Simulation summary

* scandium titanium aluminum germanide Sc3Ti3Al2Ge2 (P2_1/m, #11): GGA-PBE largest site-resolved magnetic moment 0.42 μ_B, μ0M 0.00 T, absolute spin polarisation at the Fermi level 0.0 %, energy of the lowest non-ferromagnetic order relative to the ferromagnetic state -8 meV per magnetic atom